Within r2SCAN+D3(BJ), SbSe (Imm2, #44) (-1.5% biaxial strain parallel to (010)) is found to have a length of lattice vector a of 3.866 Å, a b-axis lattice constant of 14.36 Å, a length of lattice vector c of 4.082 Å, a density of 5.883 g cm⁻³, a mean nearest-neighbour distance of 2.666 Å and a shortest bond length from Sb to its first coordination sphere of 2.666 Å.

SrPbGe2O6 (Fm-3m) (-1.5% uniaxial strain along [111]) was studied in HSE06 hybrid DFT, where its length of lattice vector a equals 7.611 Å, its density equals 8.077 g cm⁻³, its mean nearest-neighbour distance equals 2.057 Å, its shortest bond length from O to its first coordination sphere equals 1.902 Å, its first-shell O bond distance (max.) equals 1.903 Å and its mean transverse normal strain equals 0.277 %.

Fe4CoNi2 (Fmm2) (+3% biaxial strain in the (001) plane) was studied in DFT (PBEsol), where its length of lattice vector a equals 2.924 Å, its b-axis lattice constant equals 4.037 Å, its length of lattice vector c equals 26.71 Å, its density equals 8.421 g cm⁻³, its mean nearest-neighbour distance equals 2.394 Å and its shortest bond length from Co to its first coordination sphere equals 2.405 Å.

TaTiRu2 (Pmma, #51) (+1% biaxial strain parallel to (010)) was studied in r2SCAN meta-GGA, where its length of lattice vector a equals 4.463 Å, its b-axis lattice constant equals 4.374 Å, its length of lattice vector c equals 6.383 Å, its density equals 11.49 g cm⁻³, its mean nearest-neighbour distance equals 2.578 Å and its shortest bond length from Ta to its first coordination sphere equals 2.588 Å.